When Au$_{2}$Ga$_{2}$Sn (P-3m1) is calculated with GGA-PBEsol, the formation energy is -0.17 eV/atom.

We ran GGA-PBEsol on Ti$_{3}$RuCN$_{3}$ (P4mm) and found that its formation energy is -1.10 eV/atom.

When Ti$_{2}$AuZn (I4/mmm) is calculated with LDA (remark: doubtful: it includes the strain energy of another functional's geometry), the formation energy is -0.35 eV/atom.

We ran LDA on BaGeP2 (I-42d) and found that its formation energy is -0.63 eV/atom.

When BaCaCuIn (R3m) is calculated with LDA (remark: doubtful: it includes the strain energy of another functional's geometry), the formation energy is -0.17 eV/atom.

We ran GGA-PBEsol on Sc$_{2}$SnAs (R-3m) and found that its formation energy is -1.01 eV/atom.

We ran SevenNet-0+D3(BJ) (machine-learned potential) on KAlSiO4 (I-4) and found that its formation energy is -2.86 eV/atom. Experimentally, KAlSiO4 (kalsilite, P63) has a formation enthalpy of -2131.4 kJ/mol (298.15 K).

We ran GGA-PBEsol on Pb$_{2}$MgSn$_{2}$S$_{5}$ (R-3m) and found that its formation energy is -0.67 eV/atom.